Computed values

Compound  Symmetry  Theory  Remark  Formation energy referenced to the P4̄m2 phases of Na₂MgZnAs₂ and Na₂MgZnSb₂ [meV atom⁻¹]
Na4Mg2Zn2Sb3As  Fmm2  DFT-r2SCAN  doubtful: the cell and its end members may not have kept one structure  0.283